Calculated properties

With LAK on r²SCAN geometries, we obtain for an In atom (neighbours O at 2.07, 2.15, 2.22 and 2.23 Å; nearest metal Zn at 3.12 Å; 2.8 Å from the defect) with the most spin in its sphere at an O vacancy holding one H (charge 0; as H on metal; the missing O was bonded to 3 In; nearest metals In at 2.0 Å, In at 2.3 Å, Zn at 2.8 Å, In at 2.8 Å and Zn at 3.2 Å) in non-crystalline In-Zn oxide of metal composition In:Zn = 1:1 (remark: a learned potential made the glass; it may ionize in a larger cell; this form is never the stable one in HSE06) a s-projected atomic spin population (PAW sphere) of 0.101 electrons, a n_p↑ − n_p↓ within the atomic PAW sphere of 0.065 electrons and a local d spin magnetization in the PAW sphere of 0.008 electrons.
Calculations on a Ga atom (neighbours O at 1.82, 1.84, 1.85 and 1.91 Å; nearest metal Ga at 2.89 Å; 3.97 Å from the defect) at an O vacancy holding one H (charge 0; as H on metal; the missing O was bonded to 3 Ga; nearest metals Ga at 1.8 Å, Ga at 2.3 Å, Ga at 2.8 Å, Ga at 3.1 Å and Ga at 3.6 Å) in non-crystalline Ga2O3 with HSE06 on r²SCAN geometries (remark: a learned potential made the glass; this form is never the stable one in HSE06) yield a s-projected atomic spin population (PAW sphere) of 0.012 electrons, a n_p↑ − n_p↓ within the atomic PAW sphere of 0.012 electrons and a local d spin magnetization in the PAW sphere of 0.001 electrons.
Calculations on an O atom (neighbours Ga at 1.91 Å (which has 4 O), Zn at 1.92 Å (2 O), Zn at 2.12 Å (4 O), In at 2.27 Å (6 O); 3.37 Å from the defect) at an O vacancy holding one H (charge 0; as H on metal; the missing O was bonded to 1 In and 2 Zn; nearest metals Zn at 1.5 Å, Zn at 2.2 Å, In at 2.3 Å, Ga at 3.0 Å and Zn at 3.4 Å) in low-density amorphous InGaZnO4 (5.53 g/cm³) with LAK on r²SCAN geometries (remark: a learned potential made the glass; it may ionize in a larger cell; this form is never the stable one in HSE06) yield a s-projected atomic spin population (PAW sphere) of 0.006 electrons and a n_p↑ − n_p↓ within the atomic PAW sphere of 0.037 electrons.
Calculations on an O atom (neighbours Zn at 1.96 Å (which has 4 O), Zn at 1.96 Å (4 O), Zn at 1.98 Å (3 O), In at 2.16 Å (6 O); 3.08 Å from the defect) at an O vacancy with one H 4.0 Å away (charge 0; as H on metal; the missing O was bonded to 4 Zn; the metals nearest to the vacant site are Zn at 1.7 Å, Zn at 1.9 Å, Zn at 2.0 Å, In at 2.5 Å and Zn at 3.2 Å) in amorphous indium gallium zinc oxide with an atomic ratio of In:Ga:Zn = 5:1:6 with LAK on r²SCAN geometries (remark: a learned potential made the glass; it may ionize in a larger cell; this form is never the stable one in HSE06) yield a s-projected atomic spin population (PAW sphere) of 0.004 electrons and a n_p↑ − n_p↓ within the atomic PAW sphere of 0.039 electrons.
Calculations on an In atom (neighbours O at 2.08, 2.14, 2.14, 2.19, 2.26 and 2.33 Å; nearest metal Zn at 3.04 Å; 3.87 Å from the defect) at an O vacancy with one H 3.1 Å away (charge 0; as H on metal; the missing O was bonded to 3 In and 1 Zn; the metals nearest to the vacant site are In at 1.8 Å, In at 2.2 Å, In at 2.2 Å, In at 3.4 Å and In at 3.5 Å) in non-crystalline In-Zn oxide of metal composition In:Zn = 2:1 with HSE06 on r²SCAN geometries (remark: a learned potential made the glass; the structure isn't a minimum in HSE06; this form is never the stable one in HSE06) yield a s-projected atomic spin population (PAW sphere) of -0.001 electrons, a n_p↑ − n_p↓ within the atomic PAW sphere of -0.001 electrons and a local d spin magnetization in the PAW sphere of 0.000 electrons.
With HSE06 on r²SCAN geometries, we obtain for an O atom (neighbours Ga at 1.83 Å (which has 4 O), Ga at 1.94 Å (4 O), Ga at 2.09 Å (5 O); 3.92 Å from the defect) at an O vacancy (charge +1; the missing O was bonded to 4 Ga; nearest metals Ga at 1.8 Å, Ga at 2.0 Å, Ga at 2.2 Å, Ga at 2.4 Å and Ga at 3.0 Å) in non-crystalline Ga-Zn oxide of metal composition Ga:Zn = 5:1 (remark: a learned potential made the glass; this form is never the stable one in HSE06) a s-projected atomic spin population (PAW sphere) of 0.013 electrons and a n_p↑ − n_p↓ within the atomic PAW sphere of 0.045 electrons.
Calculations on a Ga atom (neighbours O at 1.84, 1.87 and 1.98 Å; nearest metal Zn at 2.62 Å; 2.44 Å from the defect) with the most spin in its sphere at an O vacancy holding one H (charge 0; as H on metal; the missing O was bonded to 3 In; nearest metals In at 2.0 Å, In at 2.1 Å, Ga at 2.4 Å, In at 2.6 Å and Ga at 3.1 Å) in amorphous indium gallium zinc oxide with an atomic ratio of In:Ga:Zn = 2:3:1 with r²SCAN (remark: a learned potential made the glass; it may ionize in a larger cell; this form is never the stable one in HSE06) yield a s-projected atomic spin population (PAW sphere) of 0.140 electrons, a n_p↑ − n_p↓ within the atomic PAW sphere of 0.116 electrons and a local d spin magnetization in the PAW sphere of 0.005 electrons.
With HSE06 on r²SCAN geometries, we obtain for an O atom (neighbours Ga at 1.85 Å (which has 4 O), Ga at 1.87 Å (4 O), In at 2.37 Å (5 O); 2.79 Å from the defect) at an O vacancy (charge +1; the missing O was bonded to 1 In and 2 Ga; nearest metals Ga at 1.6 Å, In at 1.8 Å, Ga at 2.6 Å, Ga at 3.3 Å and In at 3.4 Å) in non-crystalline In-Ga oxide of metal composition In:Ga = 1:2 (remark: a learned potential made the glass; this form is never the stable one in HSE06) a s-projected atomic spin population (PAW sphere) of 0.008 electrons and a n_p↑ − n_p↓ within the atomic PAW sphere of 0.046 electrons.
With LAK on r²SCAN geometries, we obtain for an H atom (neighbours Ga at 1.72 Å (which has 3 O), Ga at 1.74 Å (4 O); nearest O at 2.69 and 2.82 Å) at an O vacancy holding one H (charge 0; as H on metal; the missing O was bonded to 2 Ga and 1 Zn; nearest metals Ga at 1.8 Å, Ga at 1.9 Å, Zn at 3.3 Å, Ga at 3.3 Å and Ga at 3.3 Å) in non-crystalline Ga-Zn oxide of metal composition Ga:Zn = 2:1 (remark: a learned potential made the glass; the structure isn't a minimum in HSE06; it may ionize in a larger cell; this form is never the stable one in HSE06) a s-projected atomic spin population (PAW sphere) of 0.003 electrons.
With HSE06 on r²SCAN geometries, we obtain for an O atom (neighbours Ga at 1.87 Å (which has 3 O), In at 2.14 Å (5 O), In at 2.25 Å (5 O), In at 2.33 Å (6 O); 2.59 Å from the defect) at an O vacancy (charge +1; the missing O was bonded to 2 In and 1 Ga; nearest metals Ga at 1.8 Å, In at 2.1 Å, In at 2.3 Å, In at 3.2 Å and Ga at 3.3 Å) in amorphous In-Ga oxide (In:Ga = 2:1) (remark: a learned potential made the glass; the structure isn't a minimum in HSE06; it may ionize in a larger cell; this form is never the stable one in HSE06) a s-projected atomic spin population (PAW sphere) of 0.008 electrons and a n_p↑ − n_p↓ within the atomic PAW sphere of 0.047 electrons.
With r²SCAN, we obtain for a Ga atom (neighbours O at 1.82, 1.83, 1.85 and 1.85 Å; nearest metal Zn at 2.74 Å; 4.88 Å from the defect) at an O vacancy holding one H (charge 0; as H on metal; the missing O was bonded to 2 Ga and 1 Zn; nearest metals Zn at 1.6 Å, Ga at 1.9 Å, Ga at 2.1 Å, Zn at 3.1 Å and Zn at 3.5 Å) in non-crystalline Ga-Zn oxide of metal composition Ga:Zn = 1:2 (remark: a learned potential made the glass; this form is never the stable one in HSE06) a s-projected atomic spin population (PAW sphere) of 0.003 electrons, a n_p↑ − n_p↓ within the atomic PAW sphere of 0.005 electrons and a local d spin magnetization in the PAW sphere of 0.002 electrons.
Calculations on an In atom (neighbours O at 2.02, 2.05, 2.10 and 2.13 Å; H at 2.25 Å; nearest metal Zn at 2.97 Å; 2.25 Å from the defect) at an O vacancy with one H 2.5 Å away (charge 0; as H on metal; the missing O was bonded to 3 In and 1 Zn; the metals nearest to the vacant site are In at 2.0 Å, In at 2.4 Å, In at 2.5 Å, In at 2.5 Å and Zn at 3.7 Å) in amorphous In-Zn oxide (In:Zn = 5:1) with HSE06 on r²SCAN geometries (remark: a learned potential made the glass; it may ionize in a larger cell; this form is never the stable one in HSE06) yield a s-projected atomic spin population (PAW sphere) of 0.002 electrons, a n_p↑ − n_p↓ within the atomic PAW sphere of 0.003 electrons and a local d spin magnetization in the PAW sphere of 0.003 electrons.
Calculations on an O atom (neighbours Ga at 1.82 Å (which has 3 O), Zn at 1.96 Å (4 O), In at 2.02 Å (4 O); 2.8 Å from the defect) at an O vacancy with one H 2.2 Å away (charge 0; as H on metal; the missing O was bonded to 2 Ga and 1 Zn; the metals nearest to the vacant site are Ga at 1.9 Å, Zn at 2.5 Å, Ga at 2.7 Å, Zn at 3.1 Å and Zn at 3.2 Å) in amorphous indium gallium zinc oxide with an atomic ratio of In:Ga:Zn = 1:1:2 with LAK on r²SCAN geometries (remark: a learned potential made the glass; this form is never the stable one in HSE06) yield a s-projected atomic spin population (PAW sphere) of 0.005 electrons and a n_p↑ − n_p↓ within the atomic PAW sphere of 0.053 electrons.
Calculations on an O atom (neighbours Ga at 1.93 Å (which has 4 O), Zn at 1.99 Å (4 O), Ga at 2.06 Å (3 O), Ga at 2.19 Å (5 O); 3.43 Å from the defect) at an O vacancy holding one H (charge 0; as H on metal; the missing O was bonded to 2 Ga and 1 Zn; nearest metals Ga at 1.8 Å, Ga at 1.8 Å, Ga at 3.5 Å, Zn at 3.6 Å and Zn at 3.6 Å) in non-crystalline Ga-Zn oxide of metal composition Ga:Zn = 1:1 with LAK on r²SCAN geometries (remark: a learned potential made the glass; this form is never the stable one in HSE06) yield a s-projected atomic spin population (PAW sphere) of 0.011 electrons and a n_p↑ − n_p↓ within the atomic PAW sphere of 0.076 electrons.
With r²SCAN, we obtain for a Zn atom (neighbours O at 1.95, 2.01, 2.04 and 2.05 Å; nearest metal Zn at 2.78 Å; 2.26 Å from the defect) at an O vacancy with one H 2.7 Å away (charge 0; as H on metal; the missing O was bonded to 1 In and 2 Zn; the metals nearest to the vacant site are In at 1.7 Å, Zn at 2.2 Å, Zn at 2.5 Å, Zn at 2.6 Å and Zn at 3.1 Å) in non-crystalline In-Zn oxide of metal composition In:Zn = 1:5 (remark: a learned potential made the glass; this form is never the stable one in HSE06) a s-projected atomic spin population (PAW sphere) of -0.001 electrons, a n_p↑ − n_p↓ within the atomic PAW sphere of -0.001 electrons and a local d spin magnetization in the PAW sphere of 0.003 electrons.
With HSE06 on r²SCAN geometries, we obtain for an In atom (neighbours O at 2.12, 2.13, 2.15, 2.19, 2.36 and 2.53 Å; nearest metal In at 3.02 Å; 4.49 Å from the defect) at an O vacancy with one H 3.1 Å away (charge 0; as H on metal; the missing O was bonded to 2 In and 2 Ga; the metals nearest to the vacant site are Zn at 2.2 Å, In at 2.2 Å, In at 2.3 Å, In at 2.5 Å and Ga at 3.6 Å) in amorphous In-Ga-Zn oxide (In:Ga:Zn = 3:2:1) (remark: a learned potential made the glass; it may ionize in a larger cell; this form is never the stable one in HSE06) a s-projected atomic spin population (PAW sphere) of 0.005 electrons, a n_p↑ − n_p↓ within the atomic PAW sphere of 0.001 electrons and a local d spin magnetization in the PAW sphere of 0.000 electrons.
Calculations on a Zn atom (neighbours O at 1.97, 1.99 and 2.03 Å; nearest metal Zn at 2.54 Å; 4.5 Å from the defect) with the most spin in its sphere at an O vacancy holding one H (charge 0; as H on metal; the missing O was bonded to 2 Ga and 1 Zn; nearest metals Ga at 1.9 Å, Ga at 2.1 Å, Zn at 2.5 Å, Zn at 2.8 Å and Zn at 2.8 Å) in non-crystalline Ga-Zn oxide of metal composition Ga:Zn = 1:5 with HSE06 on r²SCAN geometries (remark: a learned potential made the glass; it may ionize in a larger cell; this form is never the stable one in HSE06) yield a s-projected atomic spin population (PAW sphere) of 0.095 electrons, a n_p↑ − n_p↓ within the atomic PAW sphere of 0.061 electrons and a local d spin magnetization in the PAW sphere of 0.008 electrons.
Calculations on an O atom (neighbours Ga at 1.88 Å (which has 4 O), Ga at 1.97 Å (2 O), In at 2.12 Å (5 O), Zn at 2.31 Å (4 O); 2.64 Å from the defect) at an O vacancy holding one H (charge 0; as H on metal; the missing O was bonded to 1 In, 1 Ga and 1 Zn; nearest metals Ga at 2.1 Å, Zn at 2.2 Å, In at 2.5 Å, Zn at 3.0 Å and Zn at 3.5 Å) in amorphous In-Ga-Zn oxide (In:Ga:Zn = 4:2:3) with HSE06 on r²SCAN geometries (remark: a learned potential made the glass; it may ionize in a larger cell; this form is never the stable one in HSE06) yield a s-projected atomic spin population (PAW sphere) of 0.004 electrons and a n_p↑ − n_p↓ within the atomic PAW sphere of 0.044 electrons.
With r²SCAN, we obtain for an In atom (neighbours O at 2.14, 2.15, 2.21, 2.26, 2.27 and 2.31 Å; nearest metal Ga at 3.21 Å; 4.72 Å from the defect) at an O vacancy holding one H (charge 0; as H on metal; the missing O was bonded to 3 In; nearest metals In at 2.0 Å, In at 2.1 Å, In at 2.1 Å, Ga at 3.5 Å and In at 3.8 Å) in amorphous indium gallium zinc oxide with an atomic ratio of In:Ga:Zn = 3:1:1 (remark: a learned potential made the glass; it may ionize in a larger cell; this form is never the stable one in HSE06) a s-projected atomic spin population (PAW sphere) of 0.004 electrons, a n_p↑ − n_p↓ within the atomic PAW sphere of 0.001 electrons and a local d spin magnetization in the PAW sphere of 0.001 electrons.